Task: estimate the r2SCAN result for Al at the coincidence interface of Rh(111) with N-terminated TiN(111) (one solute atom per 1.00 nm², matched at 16:13 surface cells, rotated by 13.9°, TiN strained by -0.4% and -0.4%) (remark: not checked against measurements; an idealized interface, with no sites tried inside the TiN; the host has moments that may be an artifact).
Answer: E_seg,FS (solute, bulk Rh substitutional site to Rh fracture surface, negative if bound) -0.34 eV